DFT results

DFT (PBEsol) predicts that Ta<sub>3</sub>TiVN<sub>5</sub> (No. 156) has a softest optical mode frequency at q = 0 (negative if unstable) of 82.24 1/cm, a phonon resistivity ρ<sub>ph</sub> perpendicular to c at T = 300 K of 21.81 μΩ·cm, a phonon contribution to the c-axis resistivity at 300 K of 152.6 μΩ·cm, an electron-phonon mass enhancement parameter λ of 0.250 and an electron mean free path at 300 K of 12.84 nm.
DFT (PBEsol) predicts that Sr<sub>3</sub>La<sub>3</sub>P<sub>3</sub>Te<sub>2</sub>Se (No. 8) (remark: doubtful) has a relative permittivity ε<sub>r</sub> (electronic contribution, averaged over directions) of 9.413 and a directionally averaged long-wavelength refractive index of 3.068.
HISS+SOC predicts that SrMgC2O6 (R-3) (-2% biaxial strain in the (0001) plane) has a calculated bandgap energy of 8.10 eV.
r²SCAN+rVV10 gives SrCaIr2Fe2Sn4 (C222) (remark: not the ground state) a density of electronic states g(E) within roughly 0.2 eV on either side of the Fermi level of 0.527 states/eV per atom, a spin polarization near E<sub>F</sub> of -2.56 % and a largest local spin magnetic moment μ<sub>spin</sub> of 3.044 μB.
SevenNet-0 (machine-learned potential) predicts that SrNi<sub>3</sub> (No. 166) (remark: without LO-TO splitting) has a top zone-centre optical mode of 243 1/cm.
TM gives TaRuPtPd (Pmmm) a density of electronic states g(E) within roughly 0.2 eV on either side of the Fermi level of 0.648 states/eV per atom and a Fermi-surface average of v<sub>F</sub> of 3.450 10⁵ m/s.
DFT (PBEsol) gives HfVTi<sub>2</sub>N<sub>4</sub> (No. 47) a bulk modulus B<sub>0</sub> of 292 GPa.
hybrid DFT (HSE06) gives CsYHgBr<sub>6</sub> (No. 149) (at 3 GPa) a calculated bandgap energy of 3.05 eV.
MACE-MPA-0 (machine-learned potential) gives Pt8Cu2ZnHg (I4/mmm) a volume per atom of 15.2 Å³/atom.
MS-PBEl predicts that Ti<sub>2</sub>VAl<sub>2</sub> (No. 38) (remark: doubtful: it includes the strain energy of another functional's geometry) has a formation energy per atom of -0.25 eV/atom.
DFT (r2SCAN) predicts that TiPtAl2 (P4/mmm) (on the lattice of TiNiAl2) has an in-plane ρ<sub>0</sub> × λ (⊥ c) of 18.39 10⁻¹⁶ Ω m² and a ρλ product along [001] of 17.72 10⁻¹⁶ Ω m².
hybrid DFT (HSE06) gives TiSi<sub>4</sub>C<sub>5</sub> (No. 44) a calculated bandgap energy of 2.05 eV.
DFT (PBEsol) predicts that Nb3TiCN2 (Imm2) has an elastic-constant Debye temperature T<sub>D</sub> of 655.0 K.
WC gives Pd<sub>3</sub>AuInSn (No. 156) (remark: doubtful: it includes the strain energy of another functional's geometry) a formation energy per atom of -0.43 eV/atom.
sX-LDA predicts that CuC<sub>4</sub>N<sub>3</sub> (No. 46) (on the lattice of AgC4N3) has a calculated bandgap energy of 4.41 eV.
DFT (r2SCAN) predicts that WAlSe<sub>4</sub> (No. 65) has a volume per atom of 22.5 Å³/atom.